Simulation summary

Crystal & Case & Theory & Remark & Result \\
\hline
product complex of the gas-phase reaction Hf(CH3CH(CH3)O)4 + SiH3OH → Hf(CH3CH(CH3)O)3(OSiH3) + CH3CH(CH3)OH & singlet; second reactant: a molecular model of a lone silanol, in its smallest model; surface modeled: silica & ωB97X-D3(BJ) & - & entropy at 298 K and 1 bar relative to the separated reactants -202.4 J/(mol K); total Hirshfeld charge on the first reactant's atoms 0.16 e \\
anatase TiO2(101) without adsorbates & etch step (*Cl)2(*O)(*OH)TiCl2 → the surface without it + TiCl4(g) (TiCl4 leaving; once the site has reacted with 4 HCl), periodic surface cell, 1.16 nm² in area & rev-vdW-DF2//r2SCAN+rVV10 & not checked against measurements; the saddle covers only part of the step; the saddle may be that of another motion & activation barrier 0.93 eV; reverse barrier (from the adsorbed products) 0.05 eV; overall barrier (largest rise from any state to a later one, desorption included) 1.38 eV \\